Calculated properties

Crystal & Case & Method & Remark & Result \\
\hline
solid Mg(C8H20N2)(hfac)2 (C8H20N2 has SMILES CCN(CC)CCN(C)C) & molecular crystal, space group P21/c, 4 formula units per primitive cell, an ordered model of a disordered crystal & PBE0-D4//rev-vdW-DF2 & the same calculation in rev-vdW-DF2 missed its lab check on differences between like compounds; melting and decomposition are ignored; this method overstates metal-organics' vapor pressures, on average over tenfold & decadic logarithm of the saturation pressure p$_{sat}$ in Pa at 25 °C 2.0; decadic logarithm of the saturation pressure p$_{sat}$ in Pa at 50 °C 3.3; decadic logarithm of the saturation pressure p$_{sat}$ in Pa at 100 °C 5.3; decadic logarithm of the saturation pressure p$_{sat}$ in Pa at 150 °C 6.8; temperature for a sublimation pressure of 1 Torr 300 K \\
crystalline Al(CF3COCHCOCF3)3 & hypothetical molecular crystal, P21/c, primitive cell containing 4 f.u., structure prototype: the Cr analog & r2SCAN-D4//rev-vdW-DF2 & the same calculation in rev-vdW-DF2 missed its lab check on differences between like compounds; melting and decomposition are ignored; this method overstates metal-organics' vapor pressures, on average over tenfold; a very soft mode may overstate the entropy and pressure & decadic logarithm of the saturation pressure p$_{sat}$ in Pa at 25 °C 1.6 \\